Simulation summary

| compound | symmetry | case | theory | remark | result |
|---|---|---|---|---|---|
| rhombohedral BTO | R3m | +1.2% biaxial strain in the (0001) plane | PET-OMat-S+D3(BJ) (machine-learned potential) | - | min. optical phonon freq. at Γ (imag. as negative) 154.5 cm-1 |
| Tc2Al | I4/mmm | -0.75% uniaxial strain along [001] | PET-OMAD-S (machine-learned potential) | - | min. optical phonon freq. at Γ (imag. as negative) 263.4 cm-1 |
| ordered GeS₀.₂₅Se₀.₇₅ | Pm | +3.6% uniaxial strain along [100] | rVV10 | - | min. optical phonon freq. at Γ (imag. as negative) 30.84 cm-1 |
| Ga₃AlP₂Sb₂ | Amm2 | - | MACE-MPA-0 (machine-learned potential) | - | min. optical phonon freq. at Γ (imag. as negative) 52.44 cm-1 |
| SnSi11 | P-4m2 | +3% biaxial strain in the (001) plane, other dimensions held | PET-OMat-S (machine-learned potential) | - | min. optical phonon freq. at Γ (imag. as negative) 70.08 cm-1 |
| ordered Sn₀.₁₂₅Si₀.₈₇₅C | P3m1 | - | GFN1-xTB (tight binding) | - | min. optical phonon freq. at Γ (imag. as negative) 67.96 cm-1 |
| vanadium ditelluride | - | nanosheet | DFT-PBEsol | - | min. optical phonon freq. at Γ (imag. as negative) 88.36 cm-1 |
| K₂SrH₂I₂ | P4/mmm | at 4 GPa | PET-OMAD-S+D3(BJ) (machine-learned potential) | - | min. optical phonon freq. at Γ (imag. as negative) -247.3 cm-1 |
| BaSrZr₂O₆ | Pmm2 | - | MACE-MPA-0 (machine-learned potential) | - | min. optical phonon freq. at Γ (imag. as negative) 54.54 cm-1 |
| PbZrO2Se | P4/mmm | - | DFT-PBEsol | - | min. optical phonon freq. at Γ (imag. as negative) -193.4 cm-1 |
| ordered Ge₀.₁₂₅Si₀.₈₇₅ | Pmm2 | at 4 GPa | Tersoff (force field) | - | min. optical phonon freq. at Γ (imag. as negative) 135.7 cm-1 |
| lanthanum scandate | I4/mcm | - | DFT-PBE | - | min. optical phonon freq. at Γ (imag. as negative) -164.6 cm-1 |
| L12 MgAg₃ | - | +0.5% biaxial strain in the (001) plane | MACE-MPA-0 (machine-learned potential) | - | min. optical phonon freq. at Γ (imag. as negative) 89.56 cm-1 |
| ordered Cd₀.₅Zn₀.₅S | P-4m2 | -1.5% biaxial strain in the (001) plane | DFT-PBE | - | min. optical phonon freq. at Γ (imag. as negative) 59.49 cm-1; average ε_∞ 6.124; polarization-averaged long-wavelength refractive index 2.475 |
| nickel disilicide | Fm-3m | - | DFT-PBE | - | min. optical phonon freq. at Γ (imag. as negative) 296.4 cm-1 |
| copper(I) oxide | Pn-3m | -1.2% biaxial strain in the (001) plane | MACE-MPA-0 (machine-learned potential) | - | min. optical phonon freq. at Γ (imag. as negative) 54.46 cm-1 |
| zinc blende indium phosphide | - | +2% uniaxial strain along [111] | GFN1-xTB (tight binding) | - | min. optical phonon freq. at Γ (imag. as negative) 324.4 cm-1 |
| bismuth chloride | Pm-3m | -2% biaxial strain in the (001) plane | DFT-PBEsol | doubtful | min. optical phonon freq. at Γ (imag. as negative) -49.69 cm-1 |
| 4H-silver | - | +1.5% uniaxial strain along [1-100] | DFT-PBEsol | - | min. optical phonon freq. at Γ (imag. as negative) 51.84 cm-1 |
| LiAg₂O₆ | P321 | - | SevenNet-0 (machine-learned potential) | doubtful: it relaxed to a cell whose proportions differ from the given one's by over 8% | min. optical phonon freq. at Γ (imag. as negative) -138.0 cm-1 |
| cupric oxide | P6₃mc | - | DFT-PBE | - | min. optical phonon freq. at Γ (imag. as negative) 72.30 cm-1 |
| ScTaSiGe | Pmc2₁ | - | SevenNet-l3i5 (machine-learned potential) | - | min. optical phonon freq. at Γ (imag. as negative) 92.17 cm-1 |
| Li₂PdCd | Fm-3m | on the lattice of Li2PdAg | PET-MAD-S 1.6 (machine-learned potential) | - | min. optical phonon freq. at Γ (imag. as negative) 115.9 cm-1 |
| Pd5Ni3 | Cmm2 | - | EAM (force field) | - | min. optical phonon freq. at Γ (imag. as negative) 78.16 cm-1 |
| Sc₃Si₂Cl | P-3m1 | - | PET-OMAD-S (machine-learned potential) | - | min. optical phonon freq. at Γ (imag. as negative) 116.1 cm-1 |
| B₂NP | Amm2 | - | PET-OMat-S+D3(BJ) (machine-learned potential) | - | min. optical phonon freq. at Γ (imag. as negative) -95.37 cm-1 |
| AlSn | P-6m2 | -3% uniaxial strain along [0001] | PET-OMAD-S (machine-learned potential) | - | min. optical phonon freq. at Γ (imag. as negative) 106.2 cm-1 |
| NiCuAl | F-43m | - | PET-OMat-S (machine-learned potential) | - | min. optical phonon freq. at Γ (imag. as negative) 197.2 cm-1 |
| zirconium silicate | Cmmm | - | MACE-MPA-0 (machine-learned potential) | - | min. optical phonon freq. at Γ (imag. as negative) 143.0 cm-1 |
| copper(II) selenide | P4/nmm | -0.8% uniaxial strain along [110] | PBE+D3(BJ) | - | min. optical phonon freq. at Γ (imag. as negative) 111.4 cm-1 |
| wurtzite indium nitride | P6₃mc | -1.5% biaxial strain in the (0001) plane | DFT-PBEsol | - | min. optical phonon freq. at Γ (imag. as negative) 80.44 cm-1 |
| TaCu₂Al | P4mm | - | DFT-PBEsol | - | min. optical phonon freq. at Γ (imag. as negative) 123.7 cm-1 |